Calculated properties

We ran GGA-PBEsol on orthorhombic AlIr2NbCa in F222 and found that its density of states within about 0.4 eV of the Fermi level is 0.717 states/eV per atom. We ran r²SCAN on a neutral C interstitial in CaMgCu in P4/nmm (48-atom cell) and found that its density of states within about 0.4 eV of the Fermi level is 0.547 states/eV per atom. When a neutral Te vacancy (3-fold site) in LaZrTe3 in C2/m (30-atom cell) is calculated with GGA-PBEsol, the density of states within about 0.4 eV of the Fermi level is 0.605 states/eV per atom. We ran HSE03 on a neutral Ti vacancy (next to 1 Al, 8 Ru and 5 Ti) in Ti5Ru8Al3 in P2/m (32-atom cell) and found that its density of states within about 0.4 eV of the Fermi level is 0.453 states/eV per atom. When tetragonal Ni9ScGe2 in P4/mmm is calculated with HSE, the density of states within about 0.4 eV of the Fermi level is 0.475 states/eV per atom. When SrNi4Sn2 in I4/mcm is calculated with GGA-PBEsol, the density of states within about 0.4 eV of the Fermi level is 0.768 states/eV per atom. We ran GGA-PBEsol on the Hg_Ga defect (next to 3 Pd, 2 Pt and 6 Ti) in hexagonal Ga2PdPtTi2 in P-6m2 (6.25% Hg) and found that its density of states within about 0.4 eV of the Fermi level is 0.655 states/eV per atom. When monoclinic Ni3Pd2PtMnFe in Pm is calculated with HISS (remark: doubtful: the cell isn't fully relaxed), the density of states within about 0.4 eV of the Fermi level is 0.283 states/eV per atom, the spin polarisation near the Fermi level is -19.78 % and the largest spin moment on one atom is 4.447 μB.